Simulation summary

clean W(110), surface W atom (bonded to 10 W, and to O of the adsorbate; 0.1 Å above the adsorbate-free surface's top heavy atom) beside the adsorbed product of the step AlMe2(OiPr) → AlMe(OiPr)* + Me*, adsorption density 0.88 nm⁻² by RPBE ΔSCF on r2SCAN+rVV10 geometries (remark: its lab check passed, but had no case like this; the product may have lower forms) → core-level W 4f7/2 binding energy (from the Fermi level, calibrated to one measured line) 31.45 eV, core-level W 4f7/2 binding-energy shift (relative to the substrate's own line) 0.06 eV